With PBEsol, we obtain for V$_{10}$Os [C2/m] an elastic Debye temperature of 377.5 K.
Calculations on InB$_3$SbAs$_3$ [P1] with PBEsol yield an elastic Debye temperature of 405.3 K.
Calculations on Mg3CdPbSeTe4 [Cm] with PBEsol yield an elastic Debye temperature of 100.1 K.
With r2SCAN, we obtain for Nb$_{11}$Ta [Cmmm] an elastic Debye temperature of 235.4 K.
Calculations on Rh$_2$Sn$_3$Pb [Fmm2] with r2SCAN yield an elastic Debye temperature of 261.8 K.
Calculations on BaAsP$_2$ [P-1] with PBEsol yield an elastic Debye temperature of 260.8 K.
Calculations on VMo$_6$Cr [Cmmm] with PBEsol yield an elastic Debye temperature of 482.9 K.
With HSE06, we obtain for molybdenum tetraboride [Immm] an elastic Debye temperature of 1118 K.